{"compound": "unsupported 8-cation-layer (101) slab cleaved from ferroelectric o-ZrO₂ (Pca21)", "system": "polarization along c, NH substituted for O on both surfaces, 3 per surface per 37 Å² cell", "method": "r2SCAN+rVV10", "remark": "not checked against measurements; it may have no barrier to the lower form; only metastable", "mean metal–NH distance for NH bonded to 3 metal atoms at the negative polar face [Å]": 2.26, "mean Bader charge on NH bonded to 3 cations at the negative polar face [e]": -1.26, "average cation–NH₂ bond length for 1-fold coordinated NH₂ on the negative polar surface [Å]": 2.08, "average Bader charge q_B of NH₂ attached to 1 cation on the negatively polarised face [e]": -0.63, "mean M–(μ_3-O) bond distance on the face with negative bound charge [Å]": 2.11, "mean net atomic charge from Bader analysis for oxygen bonded to 3 cations on the face at the negative end of the polarisation [e]": -1.32}
{"compound": "free-standing wurtzite (P6_3mc) AlN(11-20) slab with 10 cation layers", "system": "H₂O adsorbed on both faces, 4 per 27 Å² on each", "method": "r2SCAN+rVV10", "remark": "not checked against measurements", "mean bond length of NH bound to 3 cations (inside the film) [Å]": 1.89, "mean Bader charge of NH bound to 3 cations (inside the film) [e]": -1.62}